Within PBE, a (010) surface slab of InAl2P3 (film thickness ~12 Å, {110}-oriented with respect to the parent cubic axes, N in place of the outermost P) is found to have an electron affinity of 4.3 eV.